Computed values

Within HSE06 on r2SCAN+rVV10 geometries, a 4-layer GaS stack with AbbA BccB AbbA BaaB stacking (anion positions in capital letters, lowest atomic plane first) (remark: not checked against measurements) is found to have a wavefunction weight on layer 1 from the bottom at the conduction band edge E<sub>c</sub> of 2 %, a wavefunction weight on layer 2 from the bottom at the conduction band edge E<sub>c</sub> of 28 %, a wavefunction weight on layer 3 from the bottom at the conduction band edge E<sub>c</sub> of 47 % and a wavefunction weight on layer 4 from the bottom at the conduction band edge E<sub>c</sub> of 23 %.